Computed values

Calculations on the gas-phase dissociation ZrCpCl⁺ → ZrCp⁺ + Cl with ωB97M-V//ωB97X-D3(BJ) (remark: not checked against measurements) yield a dissociation energy at 0 K of 4.77 eV.
With rev-vdW-DF2, we obtain for ring-C6 adsorbed on Al/Sc-terminated Al3Sc(111) (ring-C6: a ring of bare carbon atoms) a shortest C-Al distance (adsorbate C, surface Al) of 2.01 Å, a shortest C-Sc distance (adsorbate C, surface Sc) of 2.34 Å and a d_C–C of the adsorbed species of 1.44 Å.
Calculations on a complex of oxygen-site carbon and a potassium interstitial defect in α-quartz silica (No. 154) (charge +2, C1 symmetry, local vibrational mode: the only one, in a phonon gap) with r2SCAN meta-GGA (remark: may lie within the host's longitudinal optical band) yield a kinetic energy distribution (KED) fraction for the C atom in the defect of 0.77, a kinetic energy distribution (KED) fraction for one silicon atom 1.93 Å from the defect's carbon of 0.07, a fraction of the mode's kinetic energy on one O atom 1.52 Å from the defect C atom of 0.07, a kinetic energy distribution (KED) fraction for one silicon atom 1.92 Å from the defect's carbon of 0.05 and an inclination to the c axis of the motion of the carbon atom in the defect of 49 °.
With r2SCAN meta-GGA, we obtain for amorphous InGaZnO4 (quenching rate = 270 K/ps) with one O atom replaced by N (in place of O that was bonded to Zn at 2.00 and 2.00 Å, In at 2.09 Å and Ga at 2.26 Å, Fermi energy at the conduction band edge, with respect to ½N2 and ½O2) (remark: a learned potential made the glass; not checked against measurements, and a related check on crystals missed; one site in one model; includes a lasting rearrangement of the glass) a defect formation energy, q = +1 of 4.66 eV.
With HSE06 hybrid DFT, we obtain for SrSn4 (No. 63) (after r2SCAN structural relaxation, unit cell with a < c < b) a ballistic conductance per unit area across the (001) plane of 0.480 ×10¹⁵ S/m², a ballistic conductance per unit area across the (100) plane of 0.594 ×10¹⁵ S/m², a ballistic conductance per unit area across the (010) plane of 0.475 ×10¹⁵ S/m², a ballistic conductance per unit area across the (110) plane of 0.584 ×10¹⁵ S/m², a ballistic conductance per unit area across the (101) plane of 0.564 ×10¹⁵ S/m² and a ballistic conductance per unit area across the (011) plane of 0.472 ×10¹⁵ S/m².
With RPBE ΔSCF on r²SCAN+rVV10 geometries, we obtain for a Br atom (bonded to H, and to Ir of the surface; donating an H bond to O) of intact adsorbed HBr on p(2×2)-O/Ir(111) (0.25 ML, fcc hollow) (at a coverage of 0.98/nm²) (remark: not checked against measurements; at best metastable, as a reacted form is lower) a chemical shift of the bromine 3d5/2 binding energy relative to bromine bonded to hydrogen in HBr vapour, corrected by adding the work function of the adsorbate-free surface of -1.60 eV.
Calculations on an O atom (bonded to 3 Ga; 3.76 Å from the defect) at an O vacancy holding one H (charge +1; as H on metal; the missing O was bonded to 4 Ga; nearest metals Ga at 1.8 Å, Ga at 2.1 Å, Ga at 2.2 Å, Ga at 2.3 Å and Ga at 3.4 Å) in a-Ga2O3 with r2SCAN meta-GGA (remark: not checked against measurements; a learned potential made the glass; without the cell's charged background, about 0.2 eV higher per unit of positive charge; with the core hole its sign may differ) yield an initial-state oxygen 1s core-electron binding energy minus its mean value in the film without defects of -0.30 eV and an initial-state O 1s core-level shift (CLS) from the same atom's binding energy in the pristine structure of 0.07 eV.
With LAK, we obtain for a stack of monoclinic ZrO2(010) between TiN(001) electrodes with 5.5 more O per nm² (interface number 1) (remark: one small model of the interface; the same calculation in HSE06 failed its lab check) a metal–dielectric conduction band offset (CBO) relative to E_F of 1.42 eV.
With PBE0-D3(BJ) on r²SCAN+rVV10 geometries, we obtain for the reaction Si-O + NH3 → Si-NH2 + H-O of one molecule with one Si-O bond in organosilicate glass (SiCOH) with CH3/Si = 2/3 (Si27C18O45H54 model) (local geometry of one site selected for a low transition state: Si–O 1.63 Å, Si–O–Si 126°, 4 O nearest neighbours at the attacked Si, 2 Si at the leaving O) (remark: the same calculation in r2SCAN+rVV10 missed its lab check on reaction energies; the glass is a bond-switching model) an energy of reaction from the separated gas molecule and glass, negative when energetically favored of 0.06 eV.
With ωB97M-V//ωB97X-D3(BJ), we obtain for the gas-phase dissociation InEt3⁻ → InEt2⁻ + C2H5 (remark: not checked against measurements) a dissociation energy at 0 K of 1.52 eV.
With r²SCAN+rVV10 on rescaled PBEsol geometries, we obtain for a kink in a ledge lying along [001] on the (110) surface plane of molybdenum (Mo) (No. 229) (from the unreconstructed (10 5 -1) vicinal surface, kink spacing 7.8 Å, terrace width 6.6 Å) (remark: this method missed its lab check; not converged with the slab's thickness or the k-mesh; negative in at least one functional, perhaps from numerical error or the kinks' interaction) a kink formation energy E_k of -36 meV.
With ωB97M-V/C-PCM//B3LYP-D4, we obtain for the reaction of H3O⁺(aq) with the low-k SiOCH model cluster SiF3-CH3 that hydrolyzes the Si–C bond (plus 3 explicit H2O, etchant conc. 1 M, proceeding associatively) (remark: this method missed its lab check; probably too high, as the hydronium must stay beside the bond) a G_rel of the reactant complex (RC) at 25 °C, with the infinitely separated reactants set to zero of 42.5 kJ mol⁻¹, a G(TS1) − G(separated reactants) for Si–O bond formation with H transfer at 25 °C of 127.2 kJ mol⁻¹, a ΔG(INT1, adduct) at 25 °C relative to separated reactants of 103.0 kJ mol⁻¹, a Gibbs free energy ΔG at 25 °C of the second transition state, in which the Si–O bond forms and hydrogen is transferred, referenced to infinitely separated reactants of 145.9 kJ mol⁻¹, a relative Gibbs energy of the adduct INT2 (25 °C, separated reactants as zero) of 115.4 kJ mol⁻¹ and a Gibbs energy of the third reaction intermediate (adduct) minus the summed Gibbs energies of the individual reactants at 25 °C of 79.3 kJ mol⁻¹.
With HSE06 on r²SCAN geometries, we obtain for an O atom (neighbours Zn at 2.10 Å (which has 4 O), In at 2.11 Å (6 O), In at 2.11 Å (5 O); 2.42 Å from the defect) at interstitial H (charge 0; as H on metal; nearest metals Zn at 1.7 Å, Zn at 2.0 Å, In at 2.9 Å, In at 3.0 Å and In at 3.2 Å) in a-In–Ga–Zn–O with cation ratio In:Ga:Zn = 3:1:1 (remark: a learned potential made the glass; the structure isn't a minimum in HSE06; this form is never the stable one in HSE06) an atomic s spin population ρ_s in the PAW sphere of 0.005 electrons and an α minus β p-electron population in the atom's PAW sphere of 0.132 electrons.
Calculations on interstitial Na in C (Fd-3m) with DD-RSH-CAM (remark: the carriers may be the host's own; a lower state may be missing; a further charge may be stable; this method missed its lab check) yield a max. stable charge state q of 1 e and a lowest thermodynamically stable charge state of 0.00 e.
With r²SCAN+rVV10, we obtain for the etch step (*Si)3SiF + FNO(g) → (*Si)2SiF2 + *Si(NO) (FNO breaking the Si-Si back bond) on Si(111):F with one F per top Si (surface area of 1.15 nm² per cell) (remark: this method missed its lab check on barriers; a lower path may exist; a structure isn't fully relaxed; other bonds change too; the path was followed in a higher electronic state) a reverse reaction barrier of 2.60 eV.
Calculations on the gas-phase reaction Ge(hmds)2 + H2O → Ge(hmds)(OH) + SiMe3(NHSiMe3) (hmds: bis(trimethylsilyl)amido) with ωB97M-V//PBE0-D3(BJ) (remark: not checked against measurements) yield a ΔH(298 K) of reaction of -44.3 kJ mol⁻¹, a Gibbs free energy of reaction at 298 K and 1 bar of -67 kJ mol⁻¹, a Gibbs free energy of reaction at 500 K and 1 bar of -83 kJ mol⁻¹ and a Gibbs free energy of reaction at 700 K and 1 bar of -100 kJ mol⁻¹.
Calculations on the reaction Ti(CH3CH(CH3)O)2* → Ti(CH3CH(CH3)O)* + CH3CH(CH3)O* on N/Ti-terminated TiN(100) with r²SCAN+rVV10//rev-vdW-DF2 (remark: this method puts whole depositions too far uphill) yield a reaction energy with each species adsorbed separately of 1.73 eV.
With r²SCAN+rVV10, we obtain for TiBr4 on the 0.25 ML hcp-O (2×2) precovered Ru(0001) surface (intact molecule, surface coverage 0.99 nm^-2) (remark: partly dissociated, with a bond stretched by over 18%; at best metastable, as a reacted form is lower in r2SCAN+rVV10; a bond of the surface opens) a shortest adsorbate–surface Ti–Ru distance of 2.63 Å, a shortest adsorbate–surface Br–Ru distance of 2.56 Å, a shortest adsorbate–surface Ti–O distance of 1.82 Å and a largest adsorption-induced change in Br-Ti bond length of 0.535 Å.
Calculations on an M-phase (P21/c) ZrO2 (100) film with 6 layers of metal ions and vacuum on both sides (H2O coverage of 4 per 28 Å² on each side) with r²SCAN+rVV10 (remark: not checked against measurements; some molecules are loosely bound and turn easily; sensitive to the arrangement of H) yield a percentage change from bulk in the separation of cation layers 1 and 2 (labelled from the surface whose vacuum level is higher) of 0.0 %, a percentage change from bulk in the separation of cation layers 2 and 3 (labelled from the surface whose vacuum level is higher) of 0.0 %, a percentage change from bulk in the separation of cation layers 3 and 4 (labelled from the surface whose vacuum level is higher) of 0.1 %, a percentage change from bulk in the separation of cation layers 4 and 5 (labelled from the surface whose vacuum level is higher) of 0.0 % and a percentage change from bulk in the separation of cation layers 5 and 6 (labelled from the surface whose vacuum level is higher) of 0.0 %.
With r²SCAN-D4//ωB97X-D3(BJ), we obtain for gaseous MoCl3(OEt)⁻ (quartet, anion of: trichloro(ethoxo)molybdenum) (remark: the doublet is spin-contaminated, so the true gap may differ much) a ΔE_elec (doublet − quartet) of 0.51 eV.
Calculations on the oxidative addition reaction Co(CO)3 + NH3 → CoH(NH2)(CO)3 in the gas phase with transition-state theory with Eckart tunneling on PBE0-D3(BJ)//ωB97X-D3(BJ) (remark: the same calculation in ωB97M-V missed its lab check on rates; may be far slower at low pressure) yield a log10(k_∞/cm³ molecule⁻¹ s⁻¹) at 100 °C of -25.7, a log10(k_∞/cm³ molecule⁻¹ s⁻¹) at 200 °C of -23.0, a log10(k_∞/cm³ molecule⁻¹ s⁻¹) at 300 °C of -21.1 and a log10(k_∞/cm³ molecule⁻¹ s⁻¹) at 400 °C of -19.8.
Calculations on wurtzite Al0.75Sc0.25N alloyed with Be at 8.33% of the metal sites and O at 8.33% of the non-metal sites (stress-free, Al32Sc12Be4N44O4 SQS supercell, one configuration) with DFT-LDA (remark: not checked against measurements) yield a unit-cell edge length a of 3.198 Å and a c lattice parameter of 4.890 Å.
Calculations on the reaction O-H* + Hf(MeCp)2Me(OMe) → O-Hf(MeCp)2(OMe)* + CH4 (Hf(MeCp)2Me(OMe) = methoxo(methyl)bis(methylcyclopentadienyl)hafnium) at a full inhibitor layer of acetylacetone (enol) (bound by Hacac + OH* → C5H7O2* + H2O; 3.3 per nm²), less one molecule per cell, on amorphous HfO2 with 6.7 OH per nm² (1.19 nm² cell, gas at 10 Pa) with transition-state theory on optB88-vdW//r²SCAN+rVV10 (remark: not checked against measurements; an unconfirmed saddle; one patch of a glass that a learned potential made; with estimated vibrations) yield an Arrhenius activation energy of the reaction from the adsorbed state at 250 °C of 1.78 eV, a base-10 logarithm of the unimolecular rate constant from the adsorbed state in s⁻¹ at 250 °C of -7.1, a log10 of the reverse rate constant in s⁻¹ at 250 °C of -7.6 and a decadic logarithm of the reaction probability per incident molecule at 250 °C of -16.2.
With rev-vdW-DF2, we obtain for the TiSi2(131) surface step CH2NH(ad) → CH2N(ad) + H(ad) (Strukturbericht C54, Si/Ti-terminated, cell edges a < b < c) a N-H bond length in the transition state (breaking bond) of 1.60 Å, a magnitude of the TS imaginary frequency with the slab atoms held fixed of 508 cm^-1, a net adsorbate charge at the transition state from Bader analysis of -1.45 e and a change in forward activation energy on including zero-point energy of -0.20 eV.